Mg2Zn2SeTe3 (space group P-4m2) / r2SCAN / V/N: 29.4 Å^3/atom
BaSr2Lu2O6 (space group I4/mmm) / MACE-MPA-0+D3(BJ) (machine-learned potential) (remark: without LO-TO splitting) / ω_max(Γ): 621 cm-1
Ba6Au3Sb2As (space group C2/m), C2/m site ordering / optB88-vdW (remark: doubtful: it includes the strain energy of another functional's geometry) / energy relative to the ordered Immm structure: -0.014 meV atom⁻¹
Mg2Co2Sn (space group P4/mbm) / PBEsol / near-Fermi-level density of states (DOS, window half-width ≈ 0.2 eV): 0.654 states/eV per atom / spin polarisation of the electronic states near the Fermi level: 20.64 % / G_Hill: 39.54 GPa / Young's modulus (Voigt–Reuss–Hill average): 104.3 GPa / C11: 165.2 GPa / C12: 109.4 GPa
C6H4N2O (space group P21/c) / r2SCAN+D4 (remark: doubtful) / effective mass of electrons: 4.34 m_e
Y6CoBiSb (space group P-6) / r2SCAN / unit-cell edge length a: 8.312 Å / c lattice constant: 4.118 Å / density: 6.220 g/cc / average nearest-neighbor distance ⟨dNN⟩: 3.059 Å / shortest bond length from Sb to its first coordination sphere: 3.236 Å / distance from antimony to the furthest atom in its first coordination sphere: 3.264 Å
NaHSe (space group Ama2) / HSE06+D3(BJ) / 50th-percentile optical transition energy: 7.676 eV
AlIn2N2P (space group P3m1) / PBEsol / formation energy from the elements: -0.23 eV atom⁻¹
Ta2Re (space group I4/mmm) / SevenNet-0 (machine-learned potential) / formation energy from the elements: -0.29 eV atom⁻¹
NiPt3Si8 (space group Pm-3m), +2.4% biaxial strain in the (110) plane / AM05 (remark: doubtful) / total energy per atom referenced to zero strain: 7.505 meV atom⁻¹
CaB4O7 (space group Cmcm), +1.2% biaxial strain in the (001) plane / HSE06+BSE / lowest direct exciton binding energy: 1.034 eV / n(589 nm) with excitonic effects: 1.779
Cr3Ga2 (space group P4/mbm) / PBEsol (remark: not the ground state) / density: 7.671 g/cc / average nearest-neighbor distance ⟨dNN⟩: 2.398 Å / unit-cell edge length a: 6.422 Å / c lattice constant: 3.102 Å / average first-shell bond length around the Ga site: 2.372 Å
Ca2HfSe4 (space group I4/mmm) / HSE06 / V/N: 27.8 Å^3/atom
Pb3Zn2Sn3S8 (space group Cm), cell parameters taken from Pb3Cd2Sn3S8 / PBEsol / calculated band gap Eg: 0.48 eV
MnNi7 (space group P-6m2) / PBEsol+SOC / magnetic moment: 0.93 μB per atom
LiTaO2 (space group P63/mmc) / LDA / C33: 270.8 GPa / C44: 70.60 GPa / Voigt-Reuss-Hill Poisson ratio ν_VRH: 0.228 / longitudinal sound speed in the polycrystalline material: 5.898 km/s / shear sound speed (polycrystalline): 3.501 km/s / Debye temperature from elastic wave velocities: 551.4 K